We ran WC on hexagonal AsB (space group P63/mmc, hexagonal) and found that its ΔE_f is 0.94 eV atom⁻¹.
When AgSbF2Br2 (space group P4mm) is calculated with PBE+D3(BJ), the ΔE_f is -1.28 eV atom⁻¹.
When orthorhombic HfSi4TaTi2 (space group Pmmm, orthorhombic) is calculated with MACE-MPA-0 (machine-learned potential), the ΔE_f is -0.43 eV atom⁻¹.
We ran PET-MAD-S 1.6 (machine-learned potential) on CSi5 (space group I-4m2) and found that its ΔE_f is 0.23 eV atom⁻¹.
We ran PBEsol on tetragonal CoHfPdSi2 (space group I-4m2, tetragonal) and found that its ΔE_f is -0.75 eV atom⁻¹.
When cubic As4Mg3Pd3 (space group P-43m, cubic) is calculated with PBE (remark: doubtful: it includes the strain energy of another functional's geometry), the ΔE_f is -0.20 eV atom⁻¹.
We ran PBE on trigonal InLiS2 (space group P3m1, trigonal) and found that its ΔE_f is -0.86 eV atom⁻¹.
When trigonal BiMnNSn (space group P3m1, trigonal) is calculated with MACE-MPA-0 (machine-learned potential) (remark: not the ground state; doubtful: it relaxed to a cell whose proportions differ from the given one's by over 8%), the ΔE_f is 0.27 eV atom⁻¹.
When hexagonal AlGd2Ru (space group P63cm, hexagonal) is calculated with PBE+U, the ΔE_f is -0.36 eV atom⁻¹.
When half-Heusler CuMgSn is calculated with PBE+D3(BJ), the ΔE_f is -0.11 eV atom⁻¹.
We ran PBEsol on ZnFe2Se4 (space group Fd-3m) (spins ferromagnetic) (remark: doubtful: it includes the strain energy of another functional's geometry) and found that its ΔE_f is -0.31 eV atom⁻¹.
When hexagonal N6Nb5 (space group P63/mcm, hexagonal) is calculated with PBE (remark: doubtful: it includes the strain energy of another functional's geometry), the ΔE_f is -1.10 eV atom⁻¹.
When cubic ordered AlP0.5As0.5 (space group F-43m, cubic) is calculated with r²SCAN (remark: doubtful: it includes the strain energy of another functional's geometry), the ΔE_f is -0.69 eV atom⁻¹.
We ran LDA on tetragonal Cu2NiZn (space group P4/mmm, tetragonal) and found that its ΔE_f is -0.14 eV atom⁻¹.
We ran MACE-MPA-0 (machine-learned potential) on ZnBi2SnO6 (space group R3) and found that its ΔE_f is -1.52 eV atom⁻¹.
When monoclinic GeO6PbSi (space group P2, monoclinic) is calculated with r²SCAN, the ΔE_f is -1.74 eV atom⁻¹.
We ran MACE-MPA-0 (machine-learned potential) on orthorhombic CuSe (space group Pmmn, orthorhombic) (remark: doubtful: it includes the strain energy of another functional's geometry) and found that its ΔE_f is -0.04 eV atom⁻¹. As measured, CuSe (P63/mmc) has a formation enthalpy of -39.5 kJ/mol (298 K).
We ran MACE-MPA-0 (machine-learned potential) on hexagonal C2HfNb (space group P-6m2, hexagonal) and found that its ΔE_f is -0.56 eV atom⁻¹.
We ran r²SCAN on cubic CdKNbO6W (space group F-43m, cubic) and found that its ΔE_f is -2.24 eV atom⁻¹.
When RuSi (space group F-43m) is calculated with PBE, the ΔE_f is 0.29 eV atom⁻¹. In the lab, RuSi (phase not stated) shows a formation enthalpy of -67 kJ/mol (298 K).
We ran PBE on trigonal Mg3O2Te (space group P-3m1, trigonal) and found that its ΔE_f is -1.63 eV atom⁻¹.
When rhombohedral AsGa2In2Sb3 (space group R3m, rhombohedral) is calculated with PBEsol, the ΔE_f is -0.12 eV atom⁻¹.
We ran r²SCAN on rhombohedral CNbSY (space group R3m, rhombohedral) and found that its ΔE_f is -1.19 eV atom⁻¹.
We ran SevenNet-0 (machine-learned potential) on rhombohedral MgO6Zn5 (space group R3, rhombohedral) and found that its ΔE_f is -1.67 eV atom⁻¹.